First-principles data

La2C2Se (C2/c) was studied in r2SCAN, where its heat of formation equals -1.15 eV per atom. the bismuth scandium selenide BiScSe3 (Pnma) was studied in r²SCAN+rVV10, for its lowest face, where its surface energy equals 0.25 J m⁻² and its ionisation energy (IE) for this crystal face equals 5.70 eV. Within r2SCAN, ferroelectric perovskite CdTiO3 (Pna2_1) is found to have a bulk modulus B of 169 GPa. When CdTiO3 (perovskite, Pnma) is measured, the bulk modulus is 212 GPa (isotropic aggregate). The (0001) surface of BaPdTeO6 (P312) was studied in r2SCAN (remark: may be polar), where its γ_surf equals 1.80 J m⁻². Within r²SCAN+rVV10, K2Hg6Sn intermetallic (P-3m1) is found to have an elongation of the equilibrium crystal shape of 1.07, a flatness of the equilibrium crystal habit of 1, a largest {hkl} Wulff area fraction of 34 %, a Wulff-averaged surface energy of 0.44 J m⁻², an E_f of a 5 nm nanoparticle of -0.131 eV per atom and an equilibrium morphology sphericity of 0.96. Cu5Al intermetallic (P-62m) was studied in r2SCAN, where its contribution of {0001} to the surface area of the equilibrium crystal shape (ECS) equals 20.1 %. the cobalt nickel antimonide CoNiSb6 (C2/m) was studied in r²SCAN+rVV10, where its total magnetic moment per atom equals 0.00 μB/atom. the ullmannite-type PdSbS(100) surface (P2_13) was studied in RPBE, where its γ_surf equals 0.27 J m⁻². Within r2SCAN, the (010) surface of HfIrCu (Imma) is found to have a γ_surf of 2.16 J m⁻². A (110)-oriented surface of ZrCu2Zn intermetallic (Fm-3m) was studied in RPBE, where its H adsorption energy (RPBE) equals -0.782 eV, its CO adsorption energy using the revised PBE functional of Hammer, Hansen and Nørskov equals -2.10 eV and its difference in adsorption energy (H minus CO) calculated with the RPBE functional equals 1.32 eV. Within r²SCAN+rVV10, La2MgNiO6 (R-3) is found to have a total magnetic moment per atom of 0.00 μB/atom. Cu2MgSiTe4 (I-42m) was studied in PBEsol, where its bulk modulus B equals 54 GPa. the half-Heusler CuCdSb(210) surface was studied in r2SCAN, where its γ_surf equals 0.63 J m⁻². Within r2SCAN, the magnesium indium ruthenium fluoride Mg8In7RuF40 (C2) (remark: the magnetic order is undecided) is found to have a total magnetic moment per atom of 0.05 μB/atom. Within HSE06, GeF3 (Fm-3m) is found to have a calculated band-gap energy of 5.16 eV. the barium copper bromide BaCuBr3 (Pnma) was studied in r²SCAN+rVV10, where its rigidity modulus equals 11 GPa and its elastic modulus (E) equals 30 GPa.